H at the coincidence interface of Ir(111) with N-terminated WC-type TaN(0001) (one solute atom per 1.02 nm², matched at 16:13 surface cells, rotated by 13.9°, TaN strained by 2.7% and 2.7%) was studied in RPBE (remark: not checked against measurements; an idealized interface, with no sites tried inside the TaN), where its ΔE_seg for the lowest-energy segregation site, bulk Ir interstitial reference (negative = attractive) equals -1.60 eV.